Calculations on an In atom (bonded to 6 O; 3.90 Å from the defect) at an O vacancy holding one H (charge +1; as H on metal; the missing O was bonded to 1 In, 1 Ga and 2 Zn; nearest metals Zn at 1.7 Å, Zn at 1.8 Å, Ga at 2.1 Å, In at 3.0 Å and Zn at 3.2 Å) in a-InGaZnO4 obtained at a quenching rate of 3 K ps⁻¹ with r²SCAN (remark: not checked against measurements; a learned potential made the glass; includes a lasting rearrangement of the glass; without the cell's charged background, about 0.2 eV higher per unit of positive charge; with the core hole its sign may differ) yield an In 1s binding energy shift without final-state effects, relative to the In average in the defect-free film of -0.13 eV and an In 1s binding energy shift in the initial-state approximation, relative to the same atom without the defect of -0.22 eV.
With HSE06-D3(BJ)//r²SCAN+rVV10, we obtain for the reaction [C2H3O2]* + Ru(EtCp)(NC4H4) → EtCp* + [C2H3O2]Ru(NC4H4) (Ru(EtCp)(NC4H4) = (ethylcyclopentadienyl)(pyrrolyl)ruthenium) at a full inhibitor layer of acetic acid (bound by AcOH + OH* → C2H3O2* + H2O; 3.4 per nm²) on non-crystalline SiO2 with 4.1 surface OH groups per square nanometer (slab cell with a surface area of 1.45 nm²) (remark: not checked against measurements; one patch of a glass that a learned potential made; the by-product is still bonded; the slab has a lower form) an energy of reaction for forming the intermediate from isolated reactants (by-product not yet released) of 1.62 eV.